Compound	Space group	Case	Method	Result
L21 InMnAu2	-	constrained to the MgMnAu2 lattice	TM	D(E) averaged from about 0.2 eV below to about 0.2 eV above EF 0.377 states/eV per atom; mean Fermi speed 8.475 10⁵ m/s; spin polarisation in the vicinity of the Fermi level -26.64 %; max. atomic spin moment ms 3.797 μB
Fe-Ga compound Fe7Ga	I4/mmm	-	BLYP	net magnetic moment μ 1.87 Bohr magnetons per atom
Cu2AlBS4	C2	-	PBEsol	50th-percentile optical transition energy 5.486 eV
Ga4AlBN6	R3	-	RPA@r²SCAN	formation energy per atom -0.76 eV/atom